DFT results

With HSE, we obtain for Nb(Zr)-F(i) in monoclinic zirconium oxide (charge +1, spin 1/2, about C1 symmetry, nucleus: F with 2 O at 2.11 to 2.36 Å and 3 Zr at 2.25 to 2.44 Å, part of the defect, 2.11 Å from the atom with the most spin) (remark: a lower, rearranged state exists; in a test radical the isotropic part was over 25% off the all-electron value) an isotropic ¹⁹F hyperfine coupling a of 313 MHz and an axial ¹⁹F hyperfine coupling b (A∥ = a + 2b) of 176 MHz.

With PBEsol on HSE06 geometries, we obtain for Al(Hf)-F(O) in ordered Hf0.5Zr0.5O2 (#7) (polar orthorhombic phase, Hf and Zr in alternate (001) planes, charge -1, spin 1/2, on the O site with 2 Hf and 1 Zr at a mean 2.11 Å, about C1 symmetry, nucleus: F with 1 Al at 1.93 Å, 1 Hf at 2.40 Å and 1 Zr at 2.56 Å, part of the defect, 2.56 Å from the atom with the most spin) (remark: in a test radical the isotropic part was over 25% off the all-electron value) an isotropic ¹⁹F hyperfine coupling a of 34.2 MHz and an axial ¹⁹F hyperfine coupling b (A∥ = a + 2b) of 2.90 MHz.

Calculations on Al(Si)-F(O) in hafnium orthosilicate (HfSiO4) (#141) (charge -1, spin 1/2, about Cs symmetry, nucleus: F with 1 Al at 1.74 Å and 2 Hf at 2.23 to 2.35 Å, part of the defect, 2.23 Å from the atom with the most spin) with DD-PBE0 on HSE06 geometries (remark: this charge is never the stable one) yield an isotropic ¹⁹F hyperfine coupling a of -11.3 MHz, an axial ¹⁹F hyperfine coupling b (A∥ = a + 2b) of 22.1 MHz and a net spin on the atom (in its Voronoi cell) of 0.047 electrons.

With PBEsol on HSE06 geometries, we obtain for F(O)-F(O) in ferroelectric orthorhombic hafnium dioxide (charge +1, spin 1/2, on the O site with 3 Hf at a mean 2.10 Å and the O site with 3 Hf at a mean 2.10 Å, about C1 symmetry, nucleus: F with 3 Hf at 2.17 to 2.34 Å, part of the defect, 2.17 Å from the atom with the most spin) (remark: this charge is never the stable one; the electron may be partly the host's own; in a test radical the isotropic part was over 25% off the all-electron value) an isotropic ¹⁹F hyperfine coupling a of 13.5 MHz and an axial ¹⁹F hyperfine coupling b (A∥ = a + 2b) of 4.61 MHz.